Calculated properties

PBE0-D3(BJ)/SMD//B3LYP-D4 with no outer waters run on ligand-exchange equilibrium [MoO2(OH)2(H2O)] + C2H6O2 ⇌ [MoO2(C2H5O2)(OH)(H2O)] + H2O in water, ligand, in any protonation state: ethylene glycol (remark: not checked against measurements, and ωB97M-V/SMD's mean absolute error on binding constants is 8.1 log units) finished: decimal logarithm of the equilibrium constant K at 25 °C = 1.1
ωB97M-V/SMD//B3LYP-D4 with 12 explicit outer waters run on reaction [Si(C2H4NO2)(OH)4]⁻ + C2H5NO2 ⇌ [Si(C2H4NO2)2(OH)3]⁻ + H2O in aqueous solution, ligand, in any protonation state: glycinate (remark: not checked against measurements, and ωB97M-V/SMD's mean absolute error on binding constants is 1.8 log units) finished: decimal logarithm of the equilibrium constant K at 25 °C = -4.8, standard Gibbs free energy of reaction at 25 °C = 27.5 kJ mol⁻¹
ωB97M-V/SMD//B3LYP-D4 with no outer waters run on aqueous equilibrium [TaO(OH)4(H2O)]⁻ + C3H4O4 ⇌ [TaO(C3H2O4)(OH)2(H2O)]⁻ + 2 H2O, ligand, in any protonation state: malonate (remark: not checked against measurements, and ωB97M-V/SMD's mean absolute error on binding constants is 8.1 log units) finished: decimal logarithm of the equilibrium constant K at 25 °C = 12.4, standard Gibbs free energy of reaction at 25 °C = -70.6 kJ mol⁻¹
ωB97M-V/C-PCM//B3LYP-D4 with no outer waters run on reaction of [MoO3(C2O4)]²⁻ with C2H2O4 in water to give [MoO2(C2O4)2]²⁻ and H2O, ligand, in any protonation state: oxalate (remark: not checked against measurements, and ωB97M-V/SMD's mean absolute error on binding constants is 8.1 log units) finished: decimal logarithm of the equilibrium constant K at 25 °C = 12.6
ωB97M-V/SMD//B3LYP-D4 with no outer waters and a literature proton hydration energy run on ligand substitution in aqueous medium ([Ta(SO4)(OH)3(H2O)2] + H⁺ + HSO4⁻ ⇄ [Ta(SO4)2(OH)(H2O)3] + H2O), ligand, in any protonation state: sulfate (remark: not checked against measurements, and ωB97M-V/SMD's mean absolute error on binding constants is 8.1 log units) finished: decimal logarithm of the equilibrium constant K at 25 °C = -10.4, standard Gibbs free energy of reaction at 25 °C = 59.2 kJ mol⁻¹
ωB97M-V/SMD//B3LYP-D4 with 12 explicit outer waters plus a DLPNO-CCSD(T) correction found without them run on complexation reaction [TiO(OH)4]²⁻ + H4SiO4 = [Ti(H3SiO4)(OH)5]²⁻ in water, ligand, in any protonation state: silicate (remark: not checked against measurements, and ωB97M-V/SMD's mean absolute error on binding constants is 1.8 log units) finished: decimal logarithm of the equilibrium constant K at 25 °C = 0.9
ωB97M-V/SMD//B3LYP-D4 with no outer waters run on reaction [WF6(OH)]⁻ + HF ⇌ [WF7]⁻ + H2O in aqueous solution (remark: not checked against measurements, and ωB97M-V/SMD's mean absolute error on binding constants is 8.1 log units) finished: decimal logarithm of the equilibrium constant K at 25 °C = 2.1, standard Gibbs free energy of reaction at 25 °C = -12.0 kJ mol⁻¹
LC-ωPBE-D3(BJ)/SMD//B3LYP-D4 with no outer waters run on ligand-exchange equilibrium [WOF3(OH)(H2O)] + HF ⇌ [WOF4(H2O)] + H2O in water (remark: not checked against measurements, and ωB97M-V/SMD's mean absolute error on binding constants is 8.1 log units) finished: decimal logarithm of the equilibrium constant K at 25 °C = 2.4
PBE0-D3(BJ)/SMD//B3LYP-D4 with no outer waters and a literature proton hydration energy run on the aqueous equilibrium [TiO(OH)4]²⁻ + Cl⁻ + H⁺ ⇌ [TiO2Cl(OH)]²⁻ + 2 H2O (remark: not checked against measurements, and ωB97M-V/SMD's mean absolute error on binding constants is 8.1 log units) finished: decimal logarithm of the equilibrium constant K at 25 °C = 12.6
ωB97M-V/C-PCM//B3LYP-D4 with no outer waters and a literature proton hydration energy run on formation of [GeCl2(OH)3]⁻ from [GeCl(OH)4]⁻, Cl⁻ and H⁺ in aqueous solution with release of H2O (remark: not checked against measurements, and ωB97M-V/SMD's mean absolute error on binding constants is 8.1 log units) finished: decimal logarithm of the equilibrium constant K at 25 °C = 2.1
ωB97M-V/SMD//B3LYP-D4 with 12 explicit outer waters run on reaction [Zr(OH)4(H2O)2] + C10H16N2O8 ⇌ [Zr(C10H12N2O8)(H2O)2] + 4 H2O in aqueous solution, ligand, in any protonation state: ethylenediaminetetraacetate (remark: not checked against measurements, and ωB97M-V/SMD's mean absolute error on binding constants is 1.8 log units) finished: decimal logarithm of the equilibrium constant K at 25 °C = 29.1, standard Gibbs free energy of reaction at 25 °C = -166.2 kJ mol⁻¹
PBE0-D3(BJ)/SMD//B3LYP-D4 with 12 explicit outer waters run on ligand-exchange equilibrium [MoO2(OH)2(H2O)] + H2O2 ⇌ [MoO2(O2)(H2O)2] + H2O in water, ligand, in any protonation state: peroxide (remark: not checked against measurements, and ωB97M-V/SMD's mean absolute error on binding constants is 1.8 log units) finished: decimal logarithm of the equilibrium constant K at 25 °C = 6.4
ωB97M-V/SMD//B3LYP-D4 with 12 explicit outer waters run on ligand-exchange equilibrium [TaO(OH)3(H2O)2] + HNO2 ⇌ [Ta(NO2)(OH)4(H2O)] + H2O in water, ligand, in any protonation state: nitrite (remark: not checked against measurements, and ωB97M-V/SMD's mean absolute error on binding constants is 1.8 log units) finished: decimal logarithm of the equilibrium constant K at 25 °C = 3.0, standard Gibbs free energy of reaction at 25 °C = -17.1 kJ mol⁻¹
DLPNO-CCSD(T)/CBS//B3LYP-D4 plus ωB97M-V/SMD solvation with no outer waters and a literature proton hydration energy run on aqueous equilibrium [Hf(OH)2(H2O)6]²⁺ + HSO4⁻ + H⁺ ⇌ [Hf(SO4)(H2O)7]²⁺ + H2O, ligand, in any protonation state: sulfate (remark: not checked against measurements, and ωB97M-V/SMD's mean absolute error on binding constants is 8.1 log units) finished: decimal logarithm of the equilibrium constant K at 25 °C = 4.4
ωB97M-V/SMD//B3LYP-D4 with no outer waters run on reaction of [Sn(OH)6]²⁻ with H3PO4 in water to give [Sn(HPO4)(OH)4(H2O)]²⁻ and H2O, ligand, in any protonation state: phosphate (remark: not checked against measurements, and ωB97M-V/SMD's mean absolute error on binding constants is 8.1 log units) finished: decimal logarithm of the equilibrium constant K at 25 °C = 17.5, standard Gibbs free energy of reaction at 25 °C = -99.7 kJ mol⁻¹
ωB97M-V/SMD//B3LYP-D4 with 12 explicit outer waters run on aqueous equilibrium [GeCl3(OH)] + Cl⁻ + H⁺ ⇌ [GeCl4(H2O)] (remark: not checked against measurements, and ωB97M-V/SMD's mean absolute error on binding constants is 1.8 log units; a structure keeps a stray imaginary mode; a species often fell apart among outer waters) finished: decimal logarithm of the equilibrium constant K at 25 °C = -5.7, standard Gibbs free energy of reaction at 25 °C = 32.4 kJ mol⁻¹
PBE0-D3(BJ)/SMD//B3LYP-D4 with 12 explicit outer waters run on formation of [TaCl2(OH)4]⁻ from [TaOCl(OH)3(H2O)]⁻, Cl⁻ and H⁺ in aqueous solution with release of H2O (remark: not checked against measurements, and ωB97M-V/SMD's mean absolute error on binding constants is 1.8 log units) finished: decimal logarithm of the equilibrium constant K at 25 °C = -2.5
PBE0-D3(BJ)/SMD//B3LYP-D4 with 12 explicit outer waters run on reaction [Ge(C2O4)(OH)2(H2O)2] + C2H2O4 ⇌ [Ge(C2O4)2(H2O)2] + 2 H2O in aqueous solution, ligand, in any protonation state: oxalate (remark: not checked against measurements, and ωB97M-V/SMD's mean absolute error on binding constants is 1.8 log units) finished: decimal logarithm of the equilibrium constant K at 25 °C = 7.2
PBE0-D3(BJ)/SMD//B3LYP-D4 with 12 explicit outer waters run on reaction [WO2F3(H2O)]⁻ + HF ⇌ [WOF4(OH)]⁻ + H2O in aqueous solution (remark: not checked against measurements, and ωB97M-V/SMD's mean absolute error on binding constants is 1.8 log units) finished: decimal logarithm of the equilibrium constant K at 25 °C = -2.2
PBE0-D3(BJ)/SMD//B3LYP-D4 with no outer waters run on reaction [TaF4(OH)2]⁻ + HF ⇌ [TaF5(OH)]⁻ + H2O in aqueous solution (remark: not checked against measurements, and ωB97M-V/SMD's mean absolute error on binding constants is 8.1 log units) finished: decimal logarithm of the equilibrium constant K at 25 °C = 7.7
r2SCAN-D4/SMD//B3LYP-D4 with 12 explicit outer waters run on aqueous equilibrium [TeO(OH)5]⁻ + C6H6O2 ⇌ [TeO(C6H4O2)(OH)3]⁻ + 2 H2O, ligand, in any protonation state: catecholate (remark: not checked against measurements, and ωB97M-V/SMD's mean absolute error on binding constants is 1.8 log units) finished: decimal logarithm of the equilibrium constant K at 25 °C = 4.0
ωB97M-V/SMD//B3LYP-D4 with 12 explicit outer waters plus a DLPNO-CCSD(T) correction found without them run on reaction of [Hf(OH)6]²⁻ with C4H6O6 in water to give [Hf(C4H3O6)(OH)3(H2O)]²⁻ plus 2 H2O, ligand, in any protonation state: L-tartrate (remark: not checked against measurements, and ωB97M-V/SMD's mean absolute error on binding constants is 1.8 log units; a structure keeps a stray imaginary mode) finished: decimal logarithm of the equilibrium constant K at 25 °C = 17.3
r2SCAN-D4/SMD//B3LYP-D4 with 12 explicit outer waters run on the aqueous equilibrium [MoO4]²⁻ + C2H6O2 ⇌ [MoO3(C2H4O2)(H2O)]²⁻, ligand, in any protonation state: ethylene glycol (remark: not checked against measurements, and ωB97M-V/SMD's mean absolute error on binding constants is 1.8 log units) finished: decimal logarithm of the equilibrium constant K at 25 °C = -4.5
r2SCAN-D4/SMD//B3LYP-D4 with 12 explicit outer waters run on the aqueous equilibrium [MoO4]²⁻ + C3H4O4 ⇌ [MoO3(C3H2O4)(H2O)]²⁻, ligand, in any protonation state: malonate (remark: not checked against measurements, and ωB97M-V/SMD's mean absolute error on binding constants is 1.8 log units) finished: decimal logarithm of the equilibrium constant K at 25 °C = 4.1